compound & symmetry & system & functional & result \\
\hline
Cr$_{2}$SeS$_{2}$ & C2/c & - & r²SCAN & electron effective mass 1.44 m_e \\
Cs$_{2}$ZrSeCl$_{4}$ & P4mm & - & r²SCAN & magnetic moment 0.00 μB/atom \\
Li2MgTiO4 & I-4m2 & - & r2SCAN, of the electrons alone, at long wavelengths & refractive index 2.106; birefringence 0.013 \\
Ba3YSb2O9 & Immm & gap: G0W0, wavelength: 285, thickness: 500 & r2SCAN with independent particles and G0W0's gap & spread of the onset of absorption between polarisations 0.59 eV; absorption coefficient at 285 nm 17.99 per μm; electronic permittivity by independent particles 4.08; Abbe number 24.0 \\